CaY2Cu (#123); TM; density of states within about 0.2 eV of the Fermi level: 1.144 states/eV per atom; mean Fermi velocity: 2.271 10⁵ m/s
Hf3TiN4 (#65); HISS; computed band gap: 0.00 eV
Ba2ReH7 (#8), -1.6% biaxial strain in the (001) plane; PET-OMat-S (machine-learned potential); volume: 14.3 Å³ per atom
Ag2CdPbS4 (I-42m); PET-MAD-S 1.6+D3(BJ) (machine-learned potential); volume: 25.0 Å³ per atom